Simulation summary

Compound, Space group, Case, Method, Remark, Result
NbMnB2(010) surface, "Amm2, No. 38", film 6.4 angstroms in thickness, PBE, -, average nearest-neighbour interatomic distance 1.973 Å; extent of the slab's atomic coordinates along the surface normal 5.514 Å; minimum interatomic distance 1.569 Å
ThRh2(10-10) surface, "P63/mmc, No. 194", film 8.1 angstroms in thickness, r2SCAN, -, average nearest-neighbour interatomic distance 2.648 Å; extent of the slab's atomic coordinates along the surface normal 6.728 Å; minimum interatomic distance 2.501 Å
CdHgPCl, "R3m, No. 160", "2D form, 1 ML", PBE+D3(BJ), -, average nearest-neighbour interatomic distance 2.550 Å; thickness between the outermost atoms 3.762 Å; cell length a 4.305 Å
chalcopyrite copper gallium selenide(110) surface, -, film 8.0 angstroms in thickness, PBE, -, average nearest-neighbour interatomic distance 2.394 Å; extent of the slab's atomic coordinates along the surface normal 6.741 Å; minimum interatomic distance 2.343 Å
Sr2NiMoO6, I4/m, "(100) surface, 8.4 Å film", PBE, not the ground state, average nearest-neighbour interatomic distance 1.990 Å; extent of the slab's atomic coordinates along the surface normal 8.196 Å; minimum interatomic distance 1.759 Å
Sb2SSeTe, "R3m, No. 160", "2D form, 3L", PBE+D3(BJ), -, average nearest-neighbour interatomic distance 2.826 Å; thickness between the outermost atoms 25.91 Å; average spacing between adjacent layers 9.442 Å
CoNiGeSi(010) surface, "P21/m, No. 11", film 6.5 angstroms in thickness, PBE, -, average nearest-neighbour interatomic distance 2.251 Å; extent of the slab's atomic coordinates along the surface normal 4.988 Å; minimum interatomic distance 2.206 Å
AuAsTe2(11-20) surface, "P3m1, No. 156", film 7.0 angstroms in thickness, PBEsol, -, average nearest-neighbour interatomic distance 2.615 Å; extent of the slab's atomic coordinates along the surface normal 4.964 Å; minimum interatomic distance 2.595 Å
Mo2Te3S, "Cm, No. 8", "2D form, 3L", r2SCAN+rVV10, -, average nearest-neighbour interatomic distance 2.563 Å; thickness between the outermost atoms 17.80 Å; average spacing between adjacent layers 7.033 Å
Ga2Al3AsSb4, Imm2, "(100) surface, 4.3 Å film", PBE, -, average nearest-neighbour interatomic distance 2.589 Å; extent of the slab's atomic coordinates along the surface normal 3.419 Å; minimum interatomic distance 2.421 Å
molybdenum diphosphide (MoP2), "Cmc21, No. 36", "(010) surface plane, film 11.1 angstroms in thickness", PBEsol, -, average nearest-neighbour interatomic distance 2.264 Å; extent of the slab's atomic coordinates along the surface normal 10.07 Å; minimum interatomic distance 2.150 Å
Zn2C(001) surface, "P42/mnm, No. 136", film 8.2 angstroms in thickness, r2SCAN, -, average nearest-neighbour interatomic distance 1.964 Å; extent of the slab's atomic coordinates along the surface normal 6.375 Å; minimum interatomic distance 1.899 Å
rock salt barium monoxide(110) surface, "Fm-3m, No. 225", film 7.8 angstroms in thickness, PBEsol, doubtful, average nearest-neighbour interatomic distance 2.495 Å
LaCo2Ge2(100) surface, "I4/mmm, No. 139", film 6.0 angstroms in thickness, r2SCAN, -, average nearest-neighbour interatomic distance 2.423 Å; extent of the slab's atomic coordinates along the surface normal 4.210 Å; minimum interatomic distance 2.211 Å
GeSiC2(11-20) surface, "R3m, No. 160", film 4.8 angstroms in thickness, PBE, -, average nearest-neighbour interatomic distance 1.677 Å; extent of the slab's atomic coordinates along the surface normal 3.912 Å; minimum interatomic distance 1.341 Å
CdO, -, "(110) film, about 8 Å thick, with Mg for the outermost Cd", PBEsol, -, average nearest-neighbour interatomic distance 2.159 Å; thickness between the outermost atoms 6.348 Å; shortest interatomic distance between a substituted site and the remainder of the film 2.021 Å